DFT results

Zr2BC [Cmcm] by PET-OMat-S (machine-learned potential) → atomic volume 13.5 Å³/atom